Computed values

DFT (r2SCAN) predicts that a dilute In solute in Co2MnAl (space group Fm-3m) (remark: it replaces Al) has a heat of solution at saturation of 0.94 eV and a change of volume of 7.7 Å³ per solute atom.